Computed values

With rev-vdW-DF2, we obtain for the surface reaction CH₃N(CH₂)CH₂* → CH₂N(CH₂)CH₂* + H* over η2-CuAl(001) (Al/Cu termination, b < c < a setting) (remark: this method missed its lab check) an activation barrier from the adsorbed reactant of 1.39 eV.